r2SCAN with HSE06 band edges run on LiNbO3-type LiTaO₃, antimony-on-lithium substitution (remark: an unsure finite-size correction; the host's gap is unsure) finished: ε(+4/+2) − E_v = 3.23 eV, E_c − ε(+4/+2) = 2.21 eV
DD-RSH-CAM run on GeSi₃ [#115], cobalt-on-silicon substitution, an ordered alloy, on the 1c site with 4 Si neighbours at a mean 2.36 Å (remark: less sure for a partly filled d or f shell; a charge may not be stable; this method missed its lab check) finished: ε(+1/0) − E_v = 0.01 eV, E_c − ε(+1/0) = 0.88 eV, ε(-1/-2) − E_v = 0.64 eV, E_c − ε(-1/-2) = 0.26 eV